First-principles data

a Zn vacancy with added H near the interface of amorphous HfO2 on amorphous InGaZn4O7, 2.2 Å into the amorphous InGaZn4O7 from interface 1 / r²SCAN (remark: one site in one model; the defect moves or rebonds away from this site; includes a wider rearrangement of the stack; the passivant doesn't stay bonded at the defect; not checked against measurements) / binding energy (positive if bound) relative to interstitial H 5.8 Å into the amorphous InGaZn4O7 (Fermi level at the VBM of amorphous InGaZn4O7): 0.90 eV